{"formula": "Cu2SiS3", "sg": "Cmc2_1", "case": "substitutional vanadium on the silicon site, 1-in-6 replacement", "xc": "r²SCAN", "cell length a [Å]": 10.92, "unit-cell parameter b [Å]": 6.364, "cell length c [Å]": 6.066, "average of the 4 shortest interatomic distances from the doping site [Å]": 2.256, "relative change in volume per atom [%]": 0.680}
{"formula": "BaSr2Cu", "sg": "R3m", "xc": "PBEsol", "DOS near EF (about ±0.4 eV) [states/eV per atom]": 1.055}
{"formula": "Lu2S2Te", "sg": "Immm", "xc": "PET-OMat-S (machine-learned potential)", "E_form [eV atom⁻¹]": -1.8}
{"formula": "(100)-oriented CsLi2Sb surface", "sg": "Pmmn", "case": "9.5 Å slab", "xc": "HSE06", "calculated energy band gap [eV]": 1.6}
{"formula": "(001)-oriented BaTiO3 surface", "sg": "C2/c", "case": "5.9 Å slab", "xc": "HISS", "calculated energy band gap [eV]": 5.7, "expt.": "BaTiO3 (P4mm): band gap 3.3 eV (n-type)"}
{"formula": "SrCaZn2As3", "sg": "P-1", "case": "neutral calcium vacancy, supercell size: 28 atoms", "xc": "HSE06", "calculated widest gap in the density of states around EF [eV]": 0.786, "calculated HOMO-LUMO energy gap ΔEHL [eV]": 0.000}
{"formula": "Na2YBiTe4", "sg": "P2/m", "case": "Mg substituting for Bi, 1 in 4", "xc": "HSE06", "calculated widest gap in the density of states around EF [eV]": 2.190, "calculated HOMO-LUMO energy gap ΔEHL [eV]": 0.000}
{"formula": "Sc2PbHfO6", "sg": "R3", "case": "substitutional manganese on the scandium site (site 2 of 2), 1-in-8 replacement", "xc": "r²SCAN+rVV10", "calculated widest gap in the density of states around EF [eV]": 1.953, "calculated HOMO-LUMO energy gap ΔEHL [eV]": 0.000}
{"formula": "TiCo2Ni3Al4", "sg": "P4mm", "case": "substitutional zinc on the aluminum site (site 2 of 4), 12.5% Zn doping", "xc": "r²SCAN", "DOS near EF (about ±0.4 eV) [states/eV per atom]": 0.531, "spin polarisation near the Fermi level [%]": 12.99, "cell spin magnetic moment [μ_B]": 1.852, "maximum spin magnetic moment on a single atom [μ_B]": 0.519}
{"formula": "RhPd6Ni", "sg": "P4/mmm", "case": "Co substituting for Rh, 1 in 4", "xc": "optPBE-vdW", "remark": "doubtful: it includes the strain energy of another functional's geometry", "energy of substitution [eV]": -0.2}
{"formula": "(10-10)-oriented BaNi2Si surface", "sg": "P6_3/mmc", "case": "13.9 Å slab", "xc": "r²SCAN", "calculated energy band gap [eV]": 0.0}
{"formula": "ZrGeO4", "sg": "I4_1/amd", "case": "substitutional phosphorus on the oxygen site, 1-in-24 replacement", "xc": "r²SCAN", "calculated widest gap in the density of states around EF [eV]": 1.771, "calculated HOMO-LUMO energy gap ΔEHL [eV]": 1.052}
{"formula": "(100)-oriented In4SnTe5 surface", "sg": "I4/mmm", "case": "6.6 Å slab", "xc": "PET-OMAD-S (machine-learned potential)", "γ_surf [J/m²]": 0.4}
{"formula": "Bi2Ge3O9", "sg": "P6_3/m", "case": "substitutional titanium on the germanium site, 1-in-6 replacement", "xc": "PBEsol", "remark": "doubtful: it includes the strain energy of another functional's geometry", "energy of substitution [eV]": -4.2}
{"formula": "RhPdAgIn", "sg": "F-43m", "case": "substitutional nickel on the palladium site, 1-in-8 replacement", "xc": "r²SCAN", "energy of substitution [eV]": 1.0}
{"formula": "Mg3Au2Ag2", "sg": "C2/m", "case": "substitutional zinc on the magnesium site (next to 2 Ag, 6 Au and 6 Mg), 1-in-12 replacement", "xc": "r²SCAN", "energy of substitution [eV]": 0.6}